Calculated properties

NH3-assisted aqueous hydrolysis of the Si-Si bond of SiHF-Si on a cage edge, in a ten-atom silicon cluster model capped with H mimicking a (100) face, microsolvated by 3 extra waters, 1 mol/L etchant, associative route / ωB97M-V/SMD//B3LYP-D4 (remark: this method missed its lab check; no saddle was found, so a constrained structure stands in for it) / electronic energy of TS2 (Si–Si bond cleavage) relative to separated reactants: -40.0 kJ/mol
an O vacancy with added H near the interface of amorphous Al2O3 on monolayer MoS2, 1.5 Å into the amorphous Al2O3 from interface 1 / HISS (remark: one site in one model; the passivant doesn't stay bonded at the defect; includes a wider rearrangement of the stack; an unsure charge correction; its depth differs with its charge; the same calculation in HSE06 missed its lab check) / Et − EV (+3/+1, ML MoS2): 2.08 eV
Si2N2O (Cmc21), Cr on Si's site, charge -1, spin 3/2, about C1 symmetry, nucleus: Si with 1 O at 1.63 Å and 3 N at 1.68 to 1.74 Å, 3.17 Å from the atom with the most spin / PBEsol on HSE06 geometries / net spin within the atom's Voronoi cell: 0.013 electrons
zinc telluride, F interstitial (F_{i}), minimum-energy geometry along the jump path / DFT-r2SCAN (remark: not checked against measurements) / lowest diagonal component of the elastic dipole tensor in its principal axes, for charge state -1 and a Fermi level at the valence band edge (positive if it swells the crystal): 0.7 eV / middle principal elastic dipole moment at charge -1, Fermi level at VBM (sign convention: positive expands the crystal): 0.7 eV / elastic dipole tensor, max. principal value (q = -1, EF at VBM, > 0 for expansion): 1.9 eV
aqueous conversion of [Cr(CH3N5)(OH)2(H2O)3]⁺ (octahedral, quartet, ligand bound by 1 ring N, protonated at ring N) to [Cr(CH2N5)(OH)(H2O)4]⁺ (octahedral, quartet, ligand bound by 1 ring N), balanced by liquid water; ligand, in any protonation state: 5-aminotetrazolate / ωB97M-V/SMD//B3LYP-D4 with no outer waters (remark: not checked against measurements) / Gibbs energy change under standard-state conditions at 25 °C: 9.9 kJ/mol
4H-silicon carbide (P6_3mc), vanadium-for-Si substitution neighboring a P-for-Si substitution, 4H polytype, charge +1, spin 1/2, on the quasi-cubic site of Si and the quasi-cubic site of Si, about C1 symmetry, nucleus: Si with 4 C at 1.88 to 1.89 Å, 3.06 Å from the atom with the most spin / PBEsol on HSE06 geometries / net spin within the atom's Voronoi cell: 0.010 electrons
bilayer of GaSe-type GaInS2 (S-Ga-In-S from the bottom) on SnS2 sliding from AbC AccA to AbC BaaB stacking, anion positions in capital letters, lowest plane first, strained to remove the lattice mismatch / DFT (LDA) (remark: not checked against measurements; the LDA lacks long-range dispersion) / interlayer binding energy (in AbC AccA stacking): 9.79 meV/Å²
VSi2 (P6222), C migration by the interstitial mechanism, in the fastest direction, within the (001) plane / r2SCAN + harmonic transition-state theory (remark: not checked against measurements; reaching this path from the most stable site may cost more) / common logarithm of the diffusion constant in m² s⁻¹ at 100 °C: -22.4 / common logarithm of the diffusion constant in m² s⁻¹ at 400 °C: -15.3 / common logarithm of the diffusion constant in m² s⁻¹ at 800 °C: -12.0 / Arrhenius activation energy Ea of diffusion at 400 °C: 1.18 eV / log10 D0 (D0 in m²/s, T = 400 °C): -6.5